* InP, sodium-for-indium substitution, charge state -2: DFT (r2SCAN) sodium–phosphorus distance for the 4 closest phosphorus neighbors 2.64 Å, Na–P bond-stretching force constant (4 nearest P neighbours) 3.3 eV/Å²